Tetrakis(dimethylamido)hafnium adsorbed on a full inhibitor layer of bis(dimethylamino)dimethylsilane (bound by SiMe2(NMe2)2 + H* → SiC4H12N* + C2H7N; 2.1 per nm²) on amorphous SiO2 with 4.1 OH per nm² (1.45 nm² cell, gas at 10 Pa) was studied in transition-state theory on r2SCAN+rVV10 (remark: not checked against measurements; one patch of a glass that a learned potential made; the slab has a lower form; with estimated vibrations), where its log10 of the fractional coverage of physisorbed or chemisorbed intact molecules in equilibrium with the gas at 250 °C, not counting reactions equals -9.1.